| Compound | Symmetry | System | Method | Work function φ [eV] |
|---|---|---|---|---|
| Cu6La2Sr | - | (10-10) film, ~13 Å slab cut parallel to the {11-20} planes of the hexagonal parent structure | vdW-DF2 | 3.75 |
| Ti3MoRh2 | P4/mmm | (110) surface, 6.6 Å film | LDA | 4.21 |
| Cu3Ag2 | - | (101) film, roughly 8 Å in thickness, outermost Ag sites occupied by Ir | HSE12 | 4.76 |
| La5Ga2 | Ibam | (100) surface, 7.9 Å film | HSE06 | 3.46 |